DFT results

crystal  symmetry  functional  result
KMn(SO4)2  C2/m  r2SCAN+U  number of electrons in occupied 2p states per O atom 4.9; normalized first moment of the occupied O 2p projected density of states about the VBM -3.33 eV
intermetallic Mn4Co3Rh  #139  DFT-r2SCAN  number of electrons in occupied 3d states per Mn atom 5.7; manganese 3d band centre (filled states only, Fermi level at zero) -2.18 eV; number of electrons in occupied 3d states per Co atom 7.9; cobalt 3d band centre (filled states only, Fermi level at zero) -1.73 eV; number of electrons in occupied 4d states per Rh atom 8.3; rhodium 4d band centre (filled states only, Fermi level at zero) -3.03 eV
intermetallic YZnSn2  #129  DFT-r2SCAN  number of electrons in occupied 5p states per Sn atom 2.9; tin 5p band centre (filled states only, Fermi level at zero) -2.69 eV
CsNaTiTe3 (cesium sodium titanium telluride)  #15  r2SCAN+rVV10  number of electrons in occupied 5p states per Cs atom 6.0; normalized first moment of the occupied Cs 5p projected density of states about the VBM -8.61 eV; number of electrons in occupied 3d states per Ti atom 2.7; normalized first moment of the occupied Ti 3d projected density of states about the VBM -2.13 eV; number of electrons in occupied 5s states per Te atom 1.8; normalized first moment of the occupied Te 5s projected density of states about the VBM -10.58 eV